Computed values

free-standing (101) slab of tetragonal (P42/nmc) ZrO2 with 6 cation layers, indexed on a 3.6 × 3.6 × 5.2 Å cell, bare, doped with 2 Nd for Zr and 1 O vacancy per 45 Å² cell, dopants in the second cation layer
functional: r2SCAN on r2SCAN+rVV10 geometries
remark: not checked against measurements
E_sol, Nd from hexagonal Nd2O3, monoclinic ZrO2 given off: -0.510 eV per Nd
change in E_vac(dopant side) − E_vac(far side) due to doping: -1.20 eV

a free-standing (101) film of 6 cation layers cut from tetragonal (P42/nmc) Hf0.5Zr0.5O2, indexed on a 3.6 × 3.6 × 5.2 Å cell, Hf and Zr in alternate planes, bare, doped with 2 Nd for Hf and 1 O vacancy per 45 Å² cell, dopants in the second cation layer
functional: one-shot HSE06 on r2SCAN+rVV10 orbitals and geometries
remark: not checked against measurements; the doped film is only metastable
E_sol, Nd from hexagonal Nd2O3, monoclinic HfO2 given off: -0.747 eV per Nd